Calculated properties

N2 on the (111) surface of iridium precovered with 7.8 chlorine atoms per nm² (1.03 nm² of surface per periodic cell) was studied in rev-vdW-DF2 (remark: the layer rearranges into a higher form than its reference, and a lower one may exist; the search may have missed a lower arrangement of the layer), where its nearest surface Ir distance from adsorbate N equals 1.94 Å and its N–N bond distance in the adsorbate equals 1.11 Å.